CHNH adsorbed on Si-terminated PtSi(011) (axes b < a < c) by rev-vdW-DF2 (remark: this method missed its lab check) → formation energy (against CH4(g), NH3(g) and H2(g)) 1.43 eV
F_i in low-density a-InGaZnO4 (ρ = 4.75 g/cm³), fluoride site at q = -1, bond lengths F–Zn 2.19 and 2.37 Å, F–In 2.22 Å, EF at the CBM, referenced to ½F2 by HSE06 (remark: a learned potential made the glass; not checked against measurements; one site in one model) → formation energy (charge -1) -3.29 eV
silicon vacancy (V_Si) in the vicinity of the Si(001)-HfO2 interface, 4.6 Å into the Si from interface 1, the upper (001) face of Si against HfO2, at a site bonded to 4 Si, Fermi level at the VBM of Si, against Si by HISS (remark: one site in one model; the defect moves or rebonds away from this site; not converged with the cell's size; not checked against measurements) → formation energy (charge -1) 4.07 eV
COOH adsorbed on Ru(10-11) by RPBE//rev-vdW-DF2 (remark: the same calculation in rev-vdW-DF2 missed its lab check) → formation energy (against H2O(g), CH4(g) and H2(g)) 1.81 eV